Computed values

Compound	System	Method	Remark	Result
loss of one Br atom from adsorbed MoO₂Br₂ to the Mo(321) surface, leaving MoO₂Br* and Br*, at a hydrogen precoverage of 10.8 atoms per nm²	slab cell with a surface area of 1.11 nm²	harmonic transition-state theory on rev-vdW-DF2	this method missed its lab check on clean surfaces' barriers; it may split as it lands; a ligand has nearly left the adsorbed molecule; the layer rearranges into a higher form than its reference, and a lower one may exist; may be too fast, as any rise to the separated fragments isn't counted	lg(k_fwd/s⁻¹) at 200 °C 10.5; lg(k_fwd/s⁻¹) at 300 °C 10.8; lg(k_fwd/s⁻¹) at 400 °C 11.0
the reaction CH3N(CH2)CHCH* → CH3N(CH)CHCH* + H* on Co/Si-terminated CoSi2(110)	-	harmonic transition-state theory on RPBE//rev-vdW-DF2	-	lg(k_fwd/s⁻¹) at 200 °C 12.3; lg(k_fwd/s⁻¹) at 300 °C 12.6; lg(k_fwd/s⁻¹) at 400 °C 12.9; log10 of the reverse rate constant in s⁻¹ at 300 °C, per site at unit coverages 8.7
H₂O* → OH* + H* step on the (211) facet of Rh precovered with 1.7 hfac per nm²	1.78 nm² cell, hfac: hexafluoroacetylacetonate	harmonic transition-state theory on rev-vdW-DF2	this method missed its lab check on clean surfaces' barriers; the layer rearranges into a lower form than its reference; the layer has a lower arrangement that the search missed; counts from the reactant's rearranged layer; the search may have missed a lower arrangement of the layer	lg(k_fwd/s⁻¹) at 200 °C 3.5; lg(k_fwd/s⁻¹) at 300 °C 5.2; lg(k_fwd/s⁻¹) at 400 °C 6.4
reaction Ni(iPr-dad)2* → Ni(iPr-dad)* + iPr-dad* on Ni/Si-terminated NiSi(111) precovered with 3.9 Cl per nm²	1.54 nm² cell, iPr-dad: 1,4-diisopropyl-1,4-diazabutadiene	harmonic transition-state theory on optB88-vdW//rev-vdW-DF2	the same calculation in rev-vdW-DF2 missed its lab check on clean surfaces' barriers; includes a transfer of charge that depends on the cell, and is probably overstated; the search may have missed a lower arrangement of the layer; may be too fast, as any rise to the separated fragments isn't counted	lg(k_fwd/s⁻¹) at 200 °C -3.6; lg(k_fwd/s⁻¹) at 300 °C -0.5; lg(k_fwd/s⁻¹) at 400 °C 1.6
reaction CH3* → CH2* + H* on Si-terminated tetragonal MoSi2(112) precovered with 6.5 CH3 per nm²	slab cell with a surface area of 1.24 nm²	harmonic transition-state theory on RPBE//rev-vdW-DF2	the surface itself rearranges; the layer rearranges into a higher form than its reference, and a lower one may exist; the layer has a lower arrangement that the search missed; may include a further rebuilding of the surface	lg(k_fwd/s⁻¹) at 200 °C 7.2; lg(k_fwd/s⁻¹) at 300 °C 8.1; lg(k_fwd/s⁻¹) at 400 °C 8.7
reaction Ru(Me-amd)2(CO)2* → Ru(Me-amd)(CO)2* + Me-amd* on Ru(0001) precovered with 15.7 Zn per nm²	1.59 nm² cell, Me-amd: N,N'-dimethylacetamidinate	harmonic transition-state theory on r²SCAN+rVV10//rev-vdW-DF2	the same calculation in rev-vdW-DF2 missed its lab check on clean surfaces' barriers; DFT didn't follow the whole path; may be too fast, as any rise to the separated fragments isn't counted	lg(k_fwd/s⁻¹) at 200 °C 6.8; lg(k_fwd/s⁻¹) at 300 °C 7.4; lg(k_fwd/s⁻¹) at 400 °C 7.8; log10 of the reaction probability per gas-surface collision at 300 °C -5.1
dissociation of SiH₃Cl* into SiH₃* and Cl* on the Si-terminated C54 TiSi₂(111) surface precovered with 15.4 F atoms/nm²	slab cell with a surface area of 1.36 nm²	harmonic transition-state theory on r²SCAN+rVV10//rev-vdW-DF2	the same calculation in rev-vdW-DF2 missed its lab check on clean surfaces' barriers; the surface itself rearranges; the layer rearranges into a lower form than its reference; the layer has a lower arrangement that the search missed; the barrier may be too high, as the path starts above the reactants' lowest state; counts from the reactant's rearranged layer; the top may be too high, as its layer is in a higher form than the reactant's; may include a further rebuilding of the surface	lg(k_fwd/s⁻¹) at 200 °C -11.2; lg(k_fwd/s⁻¹) at 300 °C -7.3; lg(k_fwd/s⁻¹) at 400 °C -4.6
Al(Me-amd)I2(ads) → AlI₂(ads) + Me-amd(ads) on Al-terminated Ni₂Al₃(101̄1)	Me-amd: N,N'-dimethylacetamidinate	harmonic transition-state theory on RPBE//rev-vdW-DF2	an adsorbate has partly split; only an estimate, as no saddle converged	lg(k_fwd/s⁻¹) at 200 °C 1.2; lg(k_fwd/s⁻¹) at 300 °C 3.5; lg(k_fwd/s⁻¹) at 400 °C 5.0
reaction SiOCH3* → CH3O* + Si* on Si-terminated ZrSi2(021) (axes c < a < b)	-	harmonic transition-state theory on RPBE//rev-vdW-DF2	-	lg(k_fwd/s⁻¹) at 200 °C -2.9; lg(k_fwd/s⁻¹) at 300 °C -0.3; lg(k_fwd/s⁻¹) at 400 °C 1.5; log10 of the reverse rate constant in s⁻¹ at 300 °C, per site at unit coverages -1.2
MoO₂Cl₂* + SiCl₃* → MoO₂Cl* + SiCl₄* step on the (110) surface of Mo₅Si₃ with Si termination	-	harmonic transition-state theory on optB88-vdW//rev-vdW-DF2	the same calculation in rev-vdW-DF2 missed its lab check on barriers	log10 k_fwd (s⁻¹ per site, unit coverages) at 200 °C 2.3; log10 k_fwd (s⁻¹ per site, unit coverages) at 300 °C 4.3; log10 k_fwd (s⁻¹ per site, unit coverages) at 400 °C 5.6; log10 of the reverse rate constant in s⁻¹ at 300 °C, per site at unit coverages 9.5
reaction Zr(N(CH3)2)3(Cp)* + H* → Zr(N(CH3)2)2(Cp)* + HN(CH3)2* on Al-terminated D023-ZrAl3(110)	-	harmonic transition-state theory on r²SCAN+rVV10//rev-vdW-DF2	the same calculation in rev-vdW-DF2 missed its lab check on barriers; the saddle is only one stage's, and another may be higher; DFT didn't follow the whole path	log10 k_fwd (s⁻¹ per site, unit coverages) at 200 °C 0.9; log10 k_fwd (s⁻¹ per site, unit coverages) at 300 °C 3.0; log10 k_fwd (s⁻¹ per site, unit coverages) at 400 °C 4.5; log10 of the reverse rate constant in s⁻¹ at 300 °C, per site at unit coverages -8.4
Nb(CH₃)₃Cl₂* → Nb(CH₂)(CH₃)₂Cl₂* + H* step on Si-terminated NbSi₂(101̄2) at a N(CH₃)₂ precoverage of 3.3 nm⁻²	slab cell with a surface area of 1.53 nm²	harmonic transition-state theory on RPBE//rev-vdW-DF2	the layer rearranges into a higher form than its reference, and a lower one may exist; the search may have missed a lower arrangement of the layer; may be too fast, as any rise to the separated fragments isn't counted; the reactant is unbound in this method, so this means little	lg(k_fwd/s⁻¹) at 200 °C 9.0; lg(k_fwd/s⁻¹) at 300 °C 9.7; lg(k_fwd/s⁻¹) at 400 °C 10.2